| Crystal | Symmetry | Case | Method | Remark | Result |
|---|---|---|---|---|---|
| germanium | Fd-3m | interstitial Co at the perfect screw dislocation, Burgers vector 1/2⟨110⟩, line along ⟨110⟩, core structure: glide set, reconstructed with a double period, one defect per 16.1 Å of line | HSE06 on r²SCAN geometries | not checked against measurements; an electronic state is unsure | most stable charge state at the dislocation core with the Fermi level 48% of the way up the gap 0.00 e; stable q (bulk site, EF 48% of the way from VBM to CBM) 1 e; (+1/0) transition level above the bulk valence band maximum for the defect at the dislocation core 0.27 eV |
| magnesium interstitial in amorphous Ta3N5 | - | Fermi level at mid-gap | r2SCAN | not checked against measurements; a learned potential made the glass | thermodynamically stable charge state 2 e |
| indium monophosphide | F-43m | Ni on In's site at the In core of the 90° Shockley partial, Burgers vector 1/6⟨112⟩, line along ⟨110⟩, glide plane (111), core structure: glide set, with the double-period reconstruction, one defect per 16.7 Å of line | HSE06 on r²SCAN geometries | not checked against measurements | most stable charge state at the dislocation core with the Fermi level 64% of the way up the gap 2 e; stable q (bulk site, EF 64% of the way from VBM to CBM) -1 e; 0/-1 charge-state transition energy in the bulk crystal, away from the dislocation, referenced to the bulk valence band edge 0.23 eV |
| interstitial Ni atom in low-density a-SiO2 | - | Fermi level at mid-gap | HSE06 on r²SCAN geometries | not checked against measurements; the glass is a bond-switching model; a higher charge may be more stable | thermodynamically stable charge state 1 e |
| Si | Fd-3m | interstitial V at the Frank partial of interstitial type, Burgers vector 1/3⟨111⟩, line along ⟨110⟩, fault plane (111), core structure: 5/7 ring, with every atom fourfold, one defect per 15.4 Å of line | HSE06 on r²SCAN geometries | not checked against measurements | thermodynamically stable defect charge state at the core, midgap Fermi level 0.00 e; most stable charge state in the bulk with the Fermi level at mid-gap 1 e; (+2/+1) transition level above the bulk valence band maximum for the defect at the dislocation core 0.38 eV; (+1/0) transition level above the bulk valence band maximum for the defect at the dislocation core 0.43 eV; +2/+1 charge-state transition energy in the bulk crystal, away from the dislocation, referenced to the bulk valence band edge 0.44 eV; +1/0 charge-state transition energy in the bulk crystal, away from the dislocation, referenced to the bulk valence band edge 1.00 eV |
| isolated Ni atom dissolved in a-SiOₓ of composition x = 1.5 | - | Fermi level at mid-gap | HSE06 on r²SCAN geometries | not checked against measurements; the glass is a bond-switching model | thermodynamically stable charge state 0.00 e |
| yttrium interstitial in amorphous ZrO2 | - | Fermi level at mid-gap | r²SCAN+rVV10 on r²SCAN geometries | not checked against measurements; a learned potential made the glass | thermodynamically stable charge state 3 e |
| carborundum | F-43m | V on Si's site at the C core of the 90° Shockley partial, Burgers vector 1/6⟨112⟩, line along ⟨110⟩, glide plane (111), core structure: glide set, with the double-period reconstruction, one defect per 12.3 Å of line | HSE06 on r²SCAN geometries | not checked against measurements | thermodynamically stable defect charge state at the core, midgap Fermi level 0.00 e; most stable charge state in the bulk with the Fermi level at mid-gap 1 e; (+1/0) transition level above the bulk valence band maximum for the defect at the dislocation core 0.78 eV; (0/-1) transition level above the bulk valence band maximum for the defect at the dislocation core 1.86 eV; +1/0 charge-state transition energy in the bulk crystal, away from the dislocation, referenced to the bulk valence band edge 1.16 eV; 0/-1 charge-state transition energy in the bulk crystal, away from the dislocation, referenced to the bulk valence band edge 2.08 eV |
| an extra Ir atom in silicon-rich hydrogenated amorphous silicon nitride (SiN:H) with 13% H | - | Fermi level at mid-gap | r²SCAN+rVV10 on r²SCAN geometries | not checked against measurements; the glass is a bond-switching model; no lower charge was tried | thermodynamically stable charge state -1 e |
| gallium monoarsenide | F-43m | interstitial F at the Ga core of the 90° Shockley partial, Burgers vector 1/6⟨112⟩, line along ⟨110⟩, glide plane (111), core structure: glide set, with the double-period reconstruction, one defect per 16.0 Å of line | HSE06 on r²SCAN geometries | not checked against measurements | thermodynamically stable defect charge state at the core, midgap Fermi level 1 e; most stable charge state in the bulk with the Fermi level at mid-gap -1 e; +1/-1 charge-state transition energy in the bulk crystal, away from the dislocation, referenced to the bulk valence band edge 0.23 eV |
| nickel interstitial in amorphous MgAl2O4 | - | Fermi level at mid-gap | DD-PBE0 on r²SCAN geometries | not checked against measurements; a learned potential made the glass | thermodynamically stable charge state 2 e |
| zinc monoxide | P63mc | Al on Zn's site at the threading edge (a-type) dislocation, Burgers vector 1/3⟨11-20⟩, line along [0001], glide plane (1-100), core structure: 8 ring, one defect per 10.4 Å of line | HSE06 on r²SCAN geometries | not checked against measurements | thermodynamically stable defect charge state at the core, midgap Fermi level 1 e; most stable charge state in the bulk with the Fermi level at mid-gap 1 e |
| an extra Rh atom in silicon-rich hydrogenated amorphous silicon nitride (SiN:H) with 13% H | - | Fermi level at mid-gap | r²SCAN+rVV10 on r²SCAN geometries | not checked against measurements; the glass is a bond-switching model; no lower charge was tried | thermodynamically stable charge state -1 e |
| magnesium interstitial in amorphous La2Si2O7 | - | Fermi level at mid-gap | HSE06 on r²SCAN geometries | not checked against measurements; a learned potential made the glass | thermodynamically stable charge state 2 e |
| isolated Rh atom dissolved in a-SiOₓ of composition x = 1.75 | - | Fermi level at mid-gap | HSE06 on r²SCAN geometries | not checked against measurements; the glass is a bond-switching model | thermodynamically stable charge state 0.00 e |
| calcium interstitial in amorphous ZrO2 | - | Fermi level at mid-gap | DD-PBE0 on r²SCAN geometries | not checked against measurements; a learned potential made the glass | thermodynamically stable charge state 2 e |
| scandium interstitial in amorphous Si2N2O | - | Fermi level at mid-gap | HSE06 on r²SCAN geometries | not checked against measurements; a learned potential made the glass; the guest binds to a flaw of the glass in some cells | thermodynamically stable charge state 1 e |
| an extra Ni atom in amorphous TiO2 | - | Fermi level at mid-gap | r2SCAN | not checked against measurements; a learned potential made the glass | thermodynamically stable charge state 2 e |
| tantalum interstitial in amorphous Si2N2O | - | Fermi level at mid-gap | HSE06 on r²SCAN geometries | not checked against measurements; a learned potential made the glass; the guest binds to a flaw of the glass in some cells | thermodynamically stable charge state 1 e |
| an extra Sn atom in amorphous SiO2 with one OH group to six Si | - | Fermi level at mid-gap | PBEsol on r²SCAN geometries | not checked against measurements; the glass is a bond-switching model; no lower charge was tried | thermodynamically stable charge state 0.00 e |
| an extra Na atom in amorphous HfAl2O5 | - | Fermi level at mid-gap | HSE06 on r²SCAN geometries | not checked against measurements; a learned potential made the glass | thermodynamically stable charge state 1 e |
| an extra Zr atom in hydrogenated amorphous silicon carbonitride (SiCN:H) with 39% H | - | Fermi level at mid-gap | r2SCAN | not checked against measurements; the glass is a bond-switching model; no lower charge was tried | thermodynamically stable charge state 0.00 e |
| extra silver atom in fluorosilicate glass (SiOF) with F content of 7% | - | Fermi level at mid-gap | PBEsol on r²SCAN geometries | not checked against measurements; the glass is a bond-switching model | thermodynamically stable charge state 1 e |